Mn5 supported on trimethylsilylated α-cristobalite SiO2(101) with OSiMe3 and OH surface densities of 2.4 and 2.4 nm⁻², respectively, putative global minimum, unreacted with the surface by r2SCAN+rVV10 (remark: this method missed its lab check; an atom lies within the surface; may include a change of the surface itself; includes the cost of raising sunken adatoms to the surface; rests on an intact structure that is metastable against reacting with the surface) => cluster binding energy per atom vs. separated adatoms on the surface (positive = bound) 1.05 eV, detachment energy of one atom to an isolated adatom 1.78 eV
BaTiO3–BaZrO3 perovskite superlattice with (110) orientation, 3 and 1 cation planes in turn, stress-free, space group Pmm2, pseudocubic axes a ≤ b by PBEsol (remark: the same calculation in PBEsol on the r2SCAN+rVV10 structure missed its lab check) => aa component of the electronic dielectric tensor 5.88, high-frequency dielectric constant along b 5.88, ε_∞ (E ∥ c) 5.27
bare (111)-oriented Rh, band of the skeletal bend at N bonded to two C and two Rh (mixed with the symmetric Rh-N stretch of N bonded to two C and two Rh; rock of CH3 bonded to N; the higher in wavenumber of 2 such; one mode per cell) at the reacting site before the step NMe2* + H* → HNMe2 (earlier: HNMe2 dissociates at a bond to H), computational cell 1.0 nm² in area by r2SCAN+rVV10 (remark: such values missed their lab check in r2SCAN+rVV10) => ω_harm 518 cm⁻¹, harmonic frequency with H replaced by D 443 cm⁻¹
ZrSiO4 (I41/amd), Pd migration by the interstitial mechanism, path: the lowest for long-range travel along one line, charge 0 by HSE06 (remark: a rival form or path lies close; not checked against measurements) => activation volume for migration (positive when the barrier increases with pressure) -0.3 Å³, rate of change of the diffusion barrier with equibiaxial tensile strain in the (001) plane 3 meV/%, strain derivative of the migration barrier for uniaxial stress along [100] (tensile strain positive) 2 meV/%
a-InGaZnO (In:Ga:Zn = 1:3:2), Ga atom (bonded to 4 O at 1.83 to 1.86 Å), pristine structure from quench run 6 by r2SCAN (remark: such values missed their lab check; a learned potential made the glass) => gallium-71 quadrupolar coupling C_Q 6.9 MHz, η_Q 0.26
single-layer MoS2 with an amorphous SiO2 overlayer, S atom (bonded to 1 F at 1.57 Å and 3 Mo at 2.33 to 2.34 Å; bonded to the added F; 1.8 Å into the monolayer MoS2 from the interface) at an S vacancy with added 2 F (charge +2; 1.2 Å into the monolayer MoS2 from the interface) in a stack by HSE06 ΔSCF on HSE06+D3(BJ) geometries (remark: atoms' shifts narrowly missed their lab check; one small model of the interface) => ΔE_B(S 2p) relative to the same atom in the defect-free system 4.01 eV
bare β-Si3N4(10-10), Cl atom (bonded to Si, and to Si of the surface) of intact adsorbed SiCl4, coverage 0.76 per nm² by r2SCAN ΔSCF on r2SCAN+rVV10 geometries (remark: its lab check passed, but had no case like this; at best metastable, as a reacted form is lower) => Cl 2p3/2 BE (vs. E_vac of the adsorbate-free surface, one-point calibration to experiment) 207.33 eV
aluminum nitride, Al-site vanadium, N↑ − N↓ equivalent to 1 μB at q = +1 and 2 μB at q = 0 by HSE06 + one-dimensional multiphonon theory (remark: other routes probably dominate; depends on where the coupling is taken; such values missed their lab check badly, and real capture can be far faster) => σ_p (direct multiphonon, 300 K, q = 0) 7.8e-22 cm², σ_p (direct multiphonon, 150 K, q = 0) 7.7e-22 cm², σ_p (direct multiphonon, 450 K, q = 0) 1.3e-21 cm², hole trapping coefficient at 300 K via direct multiphonon emission, trap charge state 0 prior to capture 7.2e-15 cm³/s, activation energy of the hole capture cross section near 300 K for charge state 0 0.02 eV